Formula, Theory, Remark, Diffusion barrier of the Ag self-interstitial along [33-2] [eV]
Ag self-diffusion along the Σ11 (113)[1-10] symmetric tilt grain boundary in fcc Ag, r²SCAN, this method missed its lab check; may depend on the cell's width, 0.45